DFT results

[r2SCAN] As dangling-bond defect (two As–Ga back bonds, one As–In) after Cl addition, in the interfacial region of Al2O3 on In0.5Ga0.5As(110), 0.6 Å from interface 1 into the In0.5Ga0.5As, whose upper (110) face abuts Al2O3 (remark: one site in one model; the defect moves or rebonds away from this site; the site was built around H, so may be tight; a lower structure may be missing; the passivant doesn't stay bonded at the defect; its depth differs with its charge; not checked against measurements): passivation reaction energy (negative if exothermic) exchanging atoms with Cl2 molecules (Fermi level at mid-gap of In0.5Ga0.5As) = -1.10 eV, passivation reaction energy (negative if exothermic) from HCl, releasing 1/2 H2 (Fermi level at mid-gap of In0.5Ga0.5As) = -0.13 eV
[r2SCAN] threefold-coordinated Si atom (neighbors Ge, O and Si) with Cl added near the interface of HfO2/SiO2 on Si0.5Ge0.5(001) biaxially strained to match Si, 0.4 Å inside Si0.5Ge0.5 from its lower (001) interface with SiO2 (interface 4) (remark: one site in one model; the site was built around H, so may be tight; a lower structure may be missing; not checked against measurements): passivation reaction energy (negative if exothermic) exchanging atoms with Cl2 molecules (Fermi level at mid-gap of Si0.5Ge0.5) = -3.19 eV, passivation reaction energy (negative if exothermic) from HCl, releasing 1/2 H2 (Fermi level at mid-gap of Si0.5Ge0.5) = -2.22 eV
[HISS] an O vacancy with added Cl near the interface of SiO2 on Si0.75Ge0.25(001) strained to Si, 0.3 Å into the Si0.75Ge0.25 from interface 1 (remark: one site in one model; not checked against measurements): passivation reaction energy (negative if exothermic) exchanging atoms with Cl2 molecules (Fermi level at mid-gap of Si0.75Ge0.25) = -1.57 eV, passivation reaction energy (negative if exothermic) from HCl, releasing 1/2 H2 (Fermi level at mid-gap of Si0.75Ge0.25) = -0.55 eV